Relaxed structures from a DFT study of Sc on Si's site at the C core of the basal 30° Shockley partial in SiC (P63mc)

They can include metastable forms and reference structures, such as a clean host or a free molecule. Learned potentials proposed many of the starting structures, and made any amorphous part.

The defect in the dipole's cell (C448ScSi447, net moment 1 μB), relaxed in r2SCAN:
896
Lattice="19.1785 -20.1684 -0.681 18.2296 20.1684 0.7312 0 0 12.3107" pbc="T T T"
Si 11.857 0.222 0.031
Si 20.822 -2.199 0.126
C 15.39 -0.338 0.06
C 17.268 -17.957 0.194
Si 20.829 -17.329 0.199
C 20.901 -5.354 0.238
Si 19.11 -4.73 0.225
C 19.058 -2.836 0.15
C 24.435 -2.799 0.18
Si 15.496 -2.226 0.187
Si 26.21 -2.136 0.193
C 15.551 -15.435 0.287
C 20.883 -15.44 0.251
Si 19.11 -14.808 0.261
C 19.139 -12.913 0.292
C 24.499 -12.923 0.314
Si 15.585 -12.29 0.326
Si 20.923 -12.288 0.292
C 15.594 -10.407 0.326
C 20.932 -10.397 0.302
Si 17.371 -9.775 0.302
Si 22.714 -9.76 0.322
C 17.367 -7.884 0.283
C 22.708 -7.86 0.315
Si 15.588 -7.268 0.3
Si 20.921 -7.244 0.281
C 15.572 -5.387 0.272
Si 13.793 -4.774 0.322
Si 24.476 -4.694 0.275
C 13.757 -2.896 0.291
C 13.805 -12.905 0.366
C 10.257 -10.392 0.433
C 26.287 -10.4 0.382
Si 12.038 -9.779 0.38
Si 28.07 -9.765 0.447
C 12.034 -7.899 0.362
Si 10.253 -7.297 0.432
Si 26.286 -7.209 0.389
C 10.247 -5.428 0.447
C 26.283 -5.297 0.356
Si 10.25 -2.368 0.417
C 28.067 -7.853 0.474
Si 8.475 -4.797 0.518
Si 29.896 -4.697 0.542
C 31.674 -5.349 0.596
C 8.477 -2.918 0.568
C 29.941 -2.8 0.603
C 3.215 -2.844 0.678
Si 4.99 -2.22 0.67
Si 31.754 -2.191 0.691
Si 8.623 0.25 0.671
C 5.054 -0.325 0.774
C 31.88 -0.296 0.838
Si 3.311 0.316 0.791
Si 35.419 0.322 0.841
Si 30.142 0.345 0.911
C 3.418 2.206 0.879
Si 7.04 2.795 0.945
C 8.835 2.117 0.997
C 30.202 2.243 1.026
Si 33.738 2.845 0.963
C 7.085 4.69 0.996
Si 5.298 5.343 0.966
Si 7.11 7.864 1.038
Si 28.48 2.972 1.141
Si 10.696 5.297 1.114
Si 32.016 5.374 1.071
C 10.688 7.213 1.118
C 12.492 4.675 1.237
C 28.49 4.827 1.163
Si 26.709 5.42 1.24
C 26.707 7.297 1.233
Si 12.472 7.853 1.196
Si 28.487 7.903 1.175
C 12.464 9.755 1.21
Si 24.926 10.397 1.234
C 24.928 12.279 1.234
Si 12.473 12.924 1.246
C 24.999 2.253 1.312
Si 12.516 2.772 1.321
C 17.864 4.724 1.345
C 23.182 4.754 1.318
Si 16.074 5.344 1.31
Si 21.403 5.372 1.336
C 16.051 7.243 1.272
C 21.383 7.265 1.305
Si 17.827 7.874 1.297
Si 23.153 7.896 1.284
C 17.818 9.765 1.29
C 23.149 9.776 1.269
Si 14.248 10.39 1.257
Si 19.596 10.398 1.293
C 14.253 12.291 1.281
C 19.604 12.292 1.304
Si 17.827 12.915 1.31
Si 23.158 12.907 1.279
C 17.853 14.805 1.344
C 23.173 14.791 1.314
Si 16.081 15.438 1.341
Si 21.408 15.431 1.347
Si 25.075 0.354 1.432
C 14.334 2.18 1.4
C 19.706 2.215 1.417
Si 17.914 2.834 1.409
Si 23.224 2.865 1.366
C 16.132 17.334 1.403
Si 17.921 17.964 1.423
C 23.346 -0.297 1.519
Si 19.809 0.32 1.521
C 18.001 19.86 1.502
C 18.063 -0.324 1.556
Si 14.449 0.287 1.573
C 19.927 -17.958 1.724
Si 18.163 -17.328 1.742
C 16.404 -2.852 1.724
C 21.735 -2.823 1.687
Si 18.157 -2.212 1.676
Si 23.504 -2.18 1.683
C 12.655 -0.368 1.681
C 18.213 -15.439 1.795
Si 16.444 -14.806 1.825
Si 21.788 -14.812 1.799
C 21.817 -12.914 1.829
Si 18.251 -12.29 1.835
C 18.261 -10.403 1.84
Si 20.04 -9.768 1.838
C 14.698 -7.888 1.848
C 20.034 -7.873 1.823
Si 18.252 -7.255 1.815
C 18.232 -5.368 1.777
C 23.585 -5.333 1.816
Si 16.449 -4.744 1.79
Si 21.786 -4.717 1.771
C 27.209 -2.719 1.813
Si 12.84 -2.25 1.813
C 16.47 -12.914 1.856
Si 12.924 -12.278 1.916
Si 23.604 -12.29 1.85
C 12.928 -10.401 1.91
C 23.609 -10.394 1.867
Si 14.704 -9.776 1.869
Si 25.394 -9.757 1.911
C 25.389 -7.845 1.917
Si 12.917 -7.278 1.89
Si 23.599 -7.228 1.858
C 12.9 -5.397 1.877
Si 27.193 -4.652 1.901
Si 9.364 -9.779 1.983
C 9.361 -7.904 1.976
Si 7.589 -7.281 2.036
Si 28.966 -7.221 2.031
C 28.977 -5.316 2.049
Si 11.123 -4.78 1.97
C 11.081 -2.862 1.999
C 7.596 -5.405 2.065
Si 5.836 -4.752 2.121
Si 7.655 -2.262 2.15
Si 29.053 -2.158 2.143
Si 32.582 -4.721 2.16
C 5.87 -2.857 2.183
C 32.633 -2.824 2.229
Si 2.344 -2.208 2.228
C 7.793 -0.369 2.244
Si 34.431 -2.201 2.269
C 2.412 -0.312 2.308
Si 0.661 0.32 2.324
Si 6.005 0.292 2.304
Si 27.636 0.551 2.346
C 34.52 -0.305 2.369
Si 32.762 0.33 2.404
Si 4.336 2.825 2.435
C 29.275 -0.292 2.455
C 6.116 2.179 2.452
C 32.844 2.22 2.497
C 4.39 4.717 2.489
Si 9.778 2.73 2.618
Si 31.091 2.861 2.567
C 9.788 4.648 2.62
C 31.124 4.75 2.616
Si 7.999 5.314 2.558
C 8.006 7.225 2.582
Si 9.792 7.852 2.647
C 27.62 2.37 2.704
Si 29.369 5.418 2.695
C 13.374 7.23 2.747
C 29.376 7.295 2.706
C 9.786 9.758 2.675
Si 11.569 10.395 2.74
Si 25.852 2.918 2.822
C 15.19 4.711 2.849
C 25.827 4.792 2.797
Si 13.393 5.326 2.778
Si 24.053 5.397 2.842
C 18.721 7.255 2.842
C 24.042 7.282 2.82
Si 15.153 7.864 2.8
Si 20.493 7.883 2.842
Si 25.816 7.902 2.779
C 15.144 9.759 2.801
C 20.486 9.77 2.83
C 25.814 9.776 2.764
Si 16.925 10.393 2.826
Si 22.261 10.402 2.813
C 11.57 12.303 2.769
C 16.932 12.291 2.844
C 22.268 12.291 2.819
Si 15.153 12.915 2.83
Si 20.495 12.914 2.845
C 11.603 2.132 2.869
C 22.358 2.231 2.923
Si 15.238 2.82 2.926
Si 20.577 2.847 2.942
C 20.527 4.736 2.885
Si 18.744 5.36 2.878
C 15.179 14.808 2.864
C 20.517 14.802 2.879
Si 18.748 15.436 2.893
C 26.056 -0.246 2.986
Si 22.45 0.336 3.037
C 17.039 2.204 2.958
C 18.793 17.33 2.953
C 15.412 -0.341 3.103
C 20.707 -0.311 3.079
Si 17.157 0.308 3.067
C 19.059 -2.836 3.229
Si 15.503 -2.228 3.248
Si 20.821 -2.199 3.205
C 17.268 -17.956 3.272
Si 20.831 -17.331 3.275
C 20.884 -15.441 3.328
Si 19.111 -14.808 3.338
C 15.57 -5.383 3.345
C 20.901 -5.354 3.317
Si 19.111 -4.73 3.303
C 13.755 -2.879 3.333
C 24.451 -2.786 3.256
Si 26.238 -2.116 3.277
Si 11.793 0.251 3.265
C 15.551 -15.435 3.364
C 13.806 -12.905 3.444
C 19.14 -12.914 3.369
C 24.498 -12.92 3.391
Si 15.585 -12.29 3.403
Si 20.924 -12.288 3.369
C 15.594 -10.407 3.402
C 20.932 -10.398 3.379
Si 17.371 -9.774 3.379
Si 22.714 -9.761 3.399
C 12.034 -7.899 3.44
C 17.366 -7.883 3.36
C 22.708 -7.861 3.393
Si 15.587 -7.266 3.376
Si 20.921 -7.244 3.36
C 26.285 -5.297 3.432
Si 13.792 -4.767 3.388
Si 24.482 -4.688 3.352
C 10.256 -10.391 3.512
C 26.287 -10.4 3.459
Si 12.037 -9.779 3.456
Si 28.071 -9.764 3.524
Si 10.254 -7.293 3.5
Si 26.286 -7.208 3.466
C 10.249 -5.422 3.515
C 28.068 -7.852 3.551
Si 8.479 -4.794 3.603
Si 29.895 -4.698 3.625
Si 10.234 -2.321 3.628
C 31.673 -5.349 3.674
C 8.477 -2.919 3.672
C 29.937 -2.802 3.693
Si 4.996 -2.22 3.739
C 3.219 -2.843 3.75
Si 31.749 -2.187 3.775
C 5.074 -0.325 3.817
Si 3.322 0.315 3.849
C 31.86 -0.293 3.935
Si 8.59 0.266 3.867
Si 35.421 0.322 3.92
Si 30.102 0.353 4.006
C 3.422 2.204 3.954
Si 7.032 2.808 4.026
Si 33.738 2.846 4.04
Si 5.296 5.347 4.043
C 8.808 2.142 4.086
C 30.204 2.241 4.11
C 7.079 4.699 4.075
Si 32.017 5.374 4.148
Si 7.11 7.865 4.116
C 10.219 -0.503 4.158
Si 28.474 2.928 4.228
C 28.485 4.803 4.245
Si 10.7 5.302 4.188
C 10.69 7.217 4.194
C 12.503 4.694 4.308
Si 26.711 5.415 4.318
C 16.052 7.246 4.35
C 26.709 7.294 4.311
Si 12.473 7.857 4.271
Si 28.486 7.905 4.254
C 12.464 9.757 4.286
C 23.149 9.777 4.346
Si 14.249 10.391 4.334
Si 24.926 10.399 4.311
C 24.929 12.281 4.312
Si 12.473 12.924 4.323
C 24.999 2.263 4.386
Si 12.541 2.801 4.394
Si 23.224 2.866 4.441
C 17.865 4.725 4.423
C 23.181 4.754 4.395
Si 16.076 5.348 4.389
Si 21.403 5.373 4.413
C 21.383 7.265 4.383
Si 17.827 7.875 4.375
Si 23.153 7.896 4.361
C 17.818 9.765 4.367
Si 19.596 10.398 4.371
C 14.254 12.292 4.358
C 19.604 12.292 4.382
Si 17.828 12.915 4.388
Si 23.158 12.908 4.355
C 17.853 14.805 4.422
C 23.174 14.792 4.388
Si 16.081 15.438 4.419
Si 21.409 15.431 4.422
Si 25.114 0.371 4.494
C 14.362 2.191 4.47
C 19.708 2.216 4.495
Si 17.917 2.835 4.489
C 16.133 17.334 4.481
Si 17.921 17.964 4.502
C 18.06 -0.321 4.631
C 23.366 -0.287 4.58
Si 14.553 0.295 4.63
Si 19.808 0.32 4.598
C 18.001 19.859 4.582
C 12.86 -0.372 4.689
C 19.931 -17.959 4.802
Si 18.165 -17.329 4.819
Si 21.788 -4.715 4.847
C 16.398 -2.849 4.798
C 21.738 -2.819 4.763
Si 18.155 -2.209 4.752
Si 23.509 -2.172 4.756
C 18.214 -15.44 4.873
Si 16.444 -14.806 4.903
Si 21.786 -14.809 4.877
C 16.47 -12.913 4.934
C 21.815 -12.912 4.906
Si 18.251 -12.29 4.913
Si 23.604 -12.29 4.928
C 18.26 -10.403 4.918
C 23.61 -10.393 4.945
Si 14.709 -9.78 4.946
Si 20.039 -9.768 4.915
C 14.708 -7.897 4.925
C 20.033 -7.873 4.9
Si 18.25 -7.254 4.893
Si 23.6 -7.228 4.934
C 12.931 -5.426 4.948
C 18.229 -5.367 4.854
C 23.586 -5.333 4.89
Si 16.445 -4.742 4.867
C 27.2 -2.729 4.894
Si 12.889 -2.261 4.875
Si 12.924 -12.276 4.994
C 12.929 -10.398 4.988
Si 25.394 -9.755 4.988
C 25.389 -7.844 4.994
Si 12.932 -7.291 4.964
Si 11.162 -4.835 5.036
Si 27.19 -4.656 4.979
Si 9.366 -9.771 5.061
C 9.366 -7.889 5.055
Si 7.589 -7.278 5.114
Si 28.966 -7.223 5.109
C 7.593 -5.403 5.144
C 28.975 -5.32 5.128
C 11.177 -3.004 5.051
Si 5.83 -4.755 5.198
Si 32.584 -4.723 5.237
Si 7.606 -2.248 5.223
Si 29.023 -2.147 5.222
C 5.847 -2.867 5.261
C 32.637 -2.827 5.304
Si 2.354 -2.208 5.305
Si 34.433 -2.201 5.346
C 7.618 -0.354 5.326
C 2.436 -0.312 5.384
C 34.526 -0.306 5.444
Si 0.672 0.319 5.402
Si 5.929 0.308 5.386
C 29.163 -0.262 5.516
Si 32.773 0.331 5.473
C 6.097 2.193 5.53
Si 4.329 2.836 5.513
C 32.847 2.221 5.575
Si 31.095 2.863 5.641
C 4.384 4.724 5.566
Si 8.001 5.317 5.634
Si 9.806 2.747 5.677
C 9.796 4.66 5.694
C 31.126 4.752 5.692
C 8.006 7.228 5.66
Si 9.792 7.856 5.724
C 27.591 2.374 5.777
Si 29.371 5.42 5.764
C 13.375 7.241 5.823
C 29.377 7.296 5.781
C 9.786 9.761 5.752
C 25.816 9.78 5.841
Si 11.57 10.395 5.818
C 11.57 12.303 5.847
C 10.262 -0.498 5.915
C 11.646 2.161 5.915
Si 25.837 2.929 5.897
C 15.191 4.718 5.928
C 25.821 4.798 5.876
Si 13.396 5.34 5.857
Si 24.05 5.401 5.92
C 18.72 7.255 5.921
C 24.041 7.285 5.898
Si 15.154 7.868 5.878
Si 20.492 7.884 5.92
Si 25.817 7.904 5.856
C 15.145 9.761 5.879
C 20.486 9.771 5.908
Si 16.926 10.394 5.904
Si 22.262 10.402 5.891
C 16.933 12.292 5.921
C 22.269 12.292 5.897
Si 15.153 12.915 5.908
Si 20.495 12.915 5.923
C 15.18 14.807 5.941
C 25.949 -0.283 6.043
C 17.042 2.208 6.039
C 22.361 2.231 6.001
Si 15.239 2.828 6.008
Si 20.579 2.847 6.021
C 20.528 4.736 5.963
Si 18.744 5.36 5.957
C 20.519 14.803 5.957
Si 18.75 15.437 5.971
C 18.798 17.332 6.031
Si 11.918 0.271 6.142
Si 22.46 0.336 6.107
Si 27.591 0.555 6.14
C 15.443 -0.33 6.194
C 20.712 -0.31 6.156
Si 17.171 0.312 6.157
C 17.268 -17.957 6.35
C 19.058 -2.834 6.306
C 24.434 -2.799 6.336
Si 15.511 -2.218 6.332
Si 20.822 -2.198 6.281
Si 26.21 -2.136 6.349
Si 20.832 -17.331 6.354
C 15.551 -15.435 6.442
C 20.885 -15.441 6.406
Si 19.111 -14.808 6.417
C 19.14 -12.914 6.447
Si 20.924 -12.288 6.447
C 17.366 -7.883 6.439
Si 20.921 -7.243 6.437
C 15.572 -5.384 6.425
C 20.901 -5.353 6.394
Si 19.11 -4.729 6.38
Si 24.475 -4.694 6.43
C 13.766 -2.885 6.413
C 13.805 -12.904 6.522
C 24.498 -12.922 6.468
Si 15.585 -12.289 6.482
Si 26.286 -12.299 6.511
C 15.593 -10.405 6.482
C 20.933 -10.397 6.457
C 26.286 -10.396 6.535
Si 12.037 -9.775 6.536
Si 17.371 -9.774 6.458
Si 22.714 -9.76 6.477
C 12.034 -7.892 6.518
C 22.708 -7.859 6.47
Si 15.588 -7.265 6.454
Si 26.286 -7.208 6.544
C 26.282 -5.297 6.511
Si 13.795 -4.765 6.463
Si 10.258 -2.297 6.514
C 10.258 -10.391 6.589
Si 28.071 -9.764 6.602
C 28.067 -7.852 6.629
Si 10.257 -7.281 6.587
C 10.256 -5.4 6.6
Si 8.484 -4.779 6.669
Si 29.896 -4.697 6.697
C 8.497 -2.898 6.716
C 31.674 -5.349 6.751
C 3.223 -2.842 6.833
C 29.941 -2.8 6.758
Si 5.001 -2.219 6.823
Si 31.754 -2.191 6.846
Si 8.678 0.267 6.762
C 5.079 -0.324 6.924
Si 3.325 0.315 6.945
C 31.88 -0.296 6.994
Si 35.419 0.322 6.997
C 3.423 2.205 7.034
Si 30.142 0.345 7.066
C 8.843 2.133 7.139
Si 7.047 2.799 7.093
Si 33.738 2.845 7.118
C 7.083 4.695 7.149
Si 5.298 5.344 7.119
C 30.202 2.243 7.181
Si 32.016 5.374 7.226
Si 28.479 2.972 7.297
C 28.49 4.828 7.319
Si 10.697 5.312 7.268
C 10.687 7.224 7.272
Si 28.487 7.904 7.331
C 12.502 4.713 7.378
Si 26.709 5.42 7.395
C 16.051 7.247 7.43
C 26.708 7.298 7.389
Si 12.473 7.857 7.351
Si 23.153 7.896 7.439
C 12.465 9.758 7.365
C 17.818 9.765 7.445
C 23.149 9.777 7.424
Si 14.249 10.391 7.413
Si 19.596 10.398 7.448
Si 24.926 10.399 7.389
C 14.254 12.292 7.436
C 24.929 12.281 7.389
Si 12.473 12.924 7.401
Si 23.158 12.909 7.434
C 14.345 2.201 7.547
C 24.999 2.253 7.468
Si 12.518 2.816 7.47
Si 23.223 2.865 7.522
C 17.864 4.726 7.503
C 23.182 4.754 7.474
Si 16.074 5.348 7.47
Si 21.403 5.372 7.492
C 21.383 7.265 7.461
Si 17.826 7.875 7.453
C 19.604 12.293 7.459
Si 17.827 12.915 7.466
C 17.853 14.805 7.499
C 23.176 14.794 7.469
Si 16.081 15.439 7.496
Si 21.41 15.432 7.502
C 12.815 -0.381 7.648
Si 25.074 0.354 7.588
C 19.707 2.216 7.574
Si 17.917 2.836 7.569
C 16.132 17.334 7.559
Si 17.921 17.964 7.579
C 18.064 -0.321 7.717
C 23.345 -0.296 7.676
Si 14.501 0.304 7.694
Si 19.81 0.321 7.681
C 18 19.86 7.658
C 21.734 -2.822 7.844
Si 18.156 -2.209 7.833
Si 23.503 -2.18 7.839
C 19.928 -17.958 7.879
Si 18.164 -17.328 7.897
C 18.231 -5.367 7.932
Si 16.448 -4.741 7.945
Si 21.785 -4.717 7.926
C 16.402 -2.849 7.879
Si 12.881 -2.219 7.939
C 18.213 -15.439 7.95
Si 16.445 -14.806 7.98
Si 21.789 -14.812 7.954
C 16.471 -12.914 8.011
C 21.817 -12.914 7.984
Si 18.251 -12.29 7.99
Si 23.604 -12.289 8.005
C 18.261 -10.403 7.995
C 23.609 -10.393 8.022
Si 14.703 -9.773 8.024
Si 20.04 -9.767 7.993
C 14.696 -7.881 8.003
C 20.033 -7.872 7.978
Si 12.915 -7.266 8.043
Si 18.251 -7.254 7.97
Si 23.599 -7.228 8.014
C 12.898 -5.375 8.027
C 23.584 -5.333 7.971
C 27.209 -2.719 7.968
Si 12.924 -12.276 8.071
C 12.928 -10.399 8.065
Si 9.365 -9.774 8.136
Si 25.393 -9.755 8.066
C 9.363 -7.896 8.127
C 25.389 -7.844 8.073
Si 11.125 -4.745 8.123
Si 27.193 -4.652 8.056
Si 7.59 -7.277 8.188
Si 28.966 -7.221 8.187
C 7.6 -5.399 8.216
C 28.977 -5.316 8.205
C 11.082 -2.767 8.151
Si 5.84 -4.748 8.275
Si 32.582 -4.722 8.315
C 5.884 -2.85 8.338
Si 7.675 -2.254 8.296
Si 29.053 -2.158 8.298
C 32.633 -2.824 8.384
Si 2.347 -2.207 8.381
Si 34.431 -2.201 8.425
C 7.854 -0.361 8.389
C 2.418 -0.312 8.458
C 34.52 -0.305 8.524
Si 0.664 0.32 8.478
Si 6.026 0.295 8.452
Si 27.636 0.551 8.501
C 29.275 -0.292 8.61
Si 32.761 0.33 8.559
C 6.125 2.181 8.604
Si 4.34 2.825 8.589
C 4.391 4.717 8.644
C 32.844 2.22 8.652
Si 31.091 2.861 8.722
Si 7.989 5.332 8.711
C 7.999 7.238 8.737
Si 9.78 2.778 8.754
C 9.765 4.686 8.771
C 31.124 4.75 8.771
Si 9.789 7.856 8.803
C 9.786 9.761 8.831
C 27.62 2.37 8.859
Si 13.389 5.33 8.937
Si 29.369 5.418 8.85
C 13.373 7.235 8.906
C 29.376 7.296 8.861
Si 25.817 7.903 8.934
C 25.816 9.778 8.919
Si 11.569 10.395 8.896
C 11.57 12.303 8.925
C 11.571 2.276 8.964
Si 25.852 2.918 8.978
C 15.186 4.712 9.009
C 20.526 4.736 9.042
C 25.827 4.792 8.952
Si 18.743 5.36 9.036
Si 24.053 5.397 8.997
C 18.72 7.255 8.999
C 24.043 7.283 8.975
Si 15.152 7.866 8.958
Si 20.492 7.884 8.998
C 15.144 9.76 8.957
C 20.486 9.771 8.985
Si 16.925 10.394 8.982
Si 22.261 10.402 8.968
C 16.932 12.292 8.999
C 22.268 12.291 8.974
Si 15.153 12.916 8.986
Si 20.495 12.915 9
C 15.179 14.808 9.019
C 20.517 14.803 9.033
Si 18.749 15.436 9.048
C 26.056 -0.246 9.142
C 17.035 2.204 9.116
C 22.357 2.231 9.08
Si 15.23 2.817 9.084
Si 20.576 2.847 9.1
C 18.795 17.331 9.107
C 20.703 -0.311 9.24
Si 17.146 0.308 9.233
Si 22.448 0.336 9.195
C 15.402 -0.339 9.264
Sc 11.575 0.138 9.263
C 17.268 -17.956 9.426
Si 20.832 -17.33 9.43
C 19.055 -2.835 9.387
C 24.451 -2.786 9.412
Si 15.499 -2.223 9.406
Si 20.818 -2.198 9.362
Si 26.238 -2.116 9.432
C 15.551 -15.434 9.519
C 20.885 -15.441 9.483
Si 19.111 -14.808 9.494
C 19.14 -12.914 9.524
C 24.496 -12.918 9.547
Si 20.924 -12.288 9.524
C 20.932 -10.397 9.534
Si 17.371 -9.774 9.534
C 17.366 -7.882 9.514
C 22.707 -7.861 9.548
Si 15.587 -7.265 9.532
Si 20.92 -7.244 9.515
C 15.57 -5.382 9.5
C 20.899 -5.354 9.473
Si 13.793 -4.761 9.543
Si 19.109 -4.729 9.459
Si 24.481 -4.688 9.507
C 13.753 -2.877 9.488
C 13.806 -12.905 9.599
Si 15.585 -12.289 9.557
Si 26.285 -12.299 9.591
C 15.594 -10.406 9.556
C 26.286 -10.397 9.616
Si 12.038 -9.776 9.611
Si 22.714 -9.761 9.555
C 12.035 -7.894 9.593
Si 26.286 -7.208 9.621
C 26.285 -5.297 9.587
C 10.257 -10.39 9.666
Si 28.07 -9.764 9.68
C 28.068 -7.852 9.707
Si 10.256 -7.288 9.65
C 10.252 -5.411 9.666
C 31.673 -5.349 9.83
Si 8.473 -4.802 9.761
Si 29.895 -4.699 9.78
C 8.464 -2.923 9.833
C 29.937 -2.802 9.848
Si 10.231 -2.381 9.844
C 3.221 -2.842 9.903
Si 4.999 -2.219 9.892
Si 31.749 -2.187 9.931
C 5.079 -0.322 9.963
Si 3.323 0.315 9.999
C 31.86 -0.293 10.09
Si 8.533 0.3 10.062
Si 35.421 0.322 10.074
C 3.424 2.205 10.108
Si 30.102 0.353 10.161
C 8.813 2.158 10.238
Si 7.026 2.818 10.181
Si 33.738 2.846 10.195
C 7.076 4.705 10.23
Si 5.293 5.35 10.2
C 30.204 2.241 10.265
Si 10.694 5.303 10.342
Si 32.017 5.374 10.303
Si 28.474 2.928 10.383
C 28.486 4.803 10.4
C 10.687 7.218 10.351
Si 12.472 7.854 10.431
Si 28.487 7.906 10.408
C 12.464 9.756 10.444
C 24.999 2.263 10.542
Si 12.51 2.783 10.524
C 12.496 4.691 10.471
Si 16.071 5.344 10.547
Si 26.711 5.415 10.473
C 16.05 7.244 10.508
C 21.383 7.265 10.538
C 26.709 7.295 10.466
Si 17.826 7.874 10.531
Si 23.153 7.896 10.516
C 17.817 9.765 10.523
C 23.149 9.777 10.501
Si 14.248 10.39 10.49
Si 19.596 10.398 10.526
Si 24.926 10.399 10.465
C 14.253 12.292 10.514
C 19.604 12.292 10.537
C 24.929 12.282 10.464
Si 12.473 12.924 10.479
Si 17.827 12.915 10.544
Si 23.158 12.909 10.509
C 23.175 14.794 10.541
Si 25.114 0.371 10.649
C 14.332 2.174 10.621
Si 17.911 2.832 10.647
Si 23.224 2.866 10.597
C 17.862 4.724 10.581
C 23.182 4.755 10.55
Si 21.403 5.373 10.569
C 17.853 14.805 10.577
Si 16.081 15.438 10.574
Si 21.409 15.432 10.576
C 16.133 17.334 10.636
C 10.004 -0.644 10.655
C 23.366 -0.288 10.736
C 19.702 2.215 10.653
Si 17.921 17.964 10.656
C 18.001 19.86 10.735
C 18.044 -0.323 10.797
Si 14.484 0.269 10.785
Si 19.797 0.319 10.759
C 21.738 -2.82 10.918
Si 18.147 -2.211 10.912
Si 23.509 -2.173 10.911
C 12.823 -0.454 10.945
C 19.93 -17.959 10.956
Si 18.164 -17.329 10.974
C 18.213 -15.439 11.028
Si 21.784 -14.807 11.033
Si 18.249 -7.254 11.048
C 18.227 -5.367 11.01
C 23.585 -5.333 11.045
Si 16.442 -4.741 11.024
Si 21.787 -4.716 11.003
C 16.389 -2.848 10.96
C 27.2 -2.73 11.049
Si 16.444 -14.806 11.058
C 16.47 -12.913 11.089
C 21.814 -12.911 11.062
Si 12.924 -12.276 11.148
Si 18.251 -12.29 11.068
Si 23.603 -12.29 11.084
C 12.929 -10.399 11.142
C 18.26 -10.403 11.072
C 23.609 -10.393 11.101
Si 14.71 -9.781 11.101
Si 20.039 -9.768 11.07
Si 25.393 -9.755 11.145
C 14.71 -7.9 11.081
C 20.032 -7.872 11.055
Si 12.936 -7.295 11.121
Si 23.599 -7.228 11.09
C 12.937 -5.431 11.107
Si 27.19 -4.656 11.135
Si 12.889 -2.289 11.059
Si 9.366 -9.773 11.214
C 9.366 -7.891 11.205
C 25.389 -7.844 11.151
Si 11.163 -4.864 11.206
C 11.178 -3.043 11.245
Si 7.587 -7.283 11.268
Si 28.966 -7.223 11.265
C 7.588 -5.41 11.299
C 28.975 -5.32 11.283
Si 5.825 -4.757 11.354
Si 32.584 -4.723 11.392
C 5.838 -2.869 11.419
Si 7.591 -2.251 11.391
Si 29.024 -2.147 11.377
C 32.638 -2.827 11.459
Si 2.352 -2.208 11.459
Si 34.433 -2.201 11.501
C 2.434 -0.311 11.535
C 7.573 -0.348 11.515
C 34.527 -0.306 11.599
Si 0.671 0.319 11.555
Si 5.895 0.316 11.551
Si 32.773 0.331 11.628
C 29.163 -0.262 11.671
C 6.091 2.198 11.685
C 32.848 2.221 11.73
Si 4.324 2.84 11.67
C 4.382 4.726 11.723
Si 9.793 2.74 11.845
Si 31.095 2.863 11.796
C 31.126 4.751 11.847
Si 7.999 5.315 11.791
C 8.005 7.226 11.815
C 27.591 2.374 11.932
C 9.791 4.653 11.853
Si 29.371 5.42 11.919
C 29.377 7.296 11.935
Si 9.792 7.853 11.881
C 9.786 9.759 11.909
C 25.821 4.799 12.031
Si 13.388 5.322 12.016
C 13.372 7.229 11.985
Si 15.152 7.863 12.035
Si 25.817 7.904 12.011
C 15.143 9.758 12.035
C 25.816 9.779 11.996
Si 11.569 10.394 11.973
Si 22.262 10.402 12.046
C 11.57 12.302 12.003
C 11.618 2.124 12.075
Si 25.837 2.929 12.052
C 15.184 4.705 12.085
C 20.528 4.736 12.118
Si 18.744 5.359 12.111
Si 24.05 5.401 12.074
C 18.721 7.254 12.076
C 24.042 7.285 12.053
Si 20.493 7.884 12.075
C 20.486 9.771 12.063
Si 16.924 10.393 12.059
C 16.932 12.291 12.077
C 22.269 12.292 12.051
Si 15.153 12.915 12.063
Si 20.495 12.915 12.077
C 15.18 14.807 12.097
C 20.518 14.803 12.111
Si 18.75 15.437 12.126
C 10.174 -0.565 12.182
C 25.95 -0.283 12.198
C 17.028 2.202 12.195
C 22.361 2.23 12.156
Si 15.221 2.809 12.157
Si 20.578 2.846 12.175
C 18.798 17.332 12.185
C 20.711 -0.312 12.31
Si 17.139 0.307 12.322
Si 22.459 0.336 12.262
Si 27.591 0.555 12.295
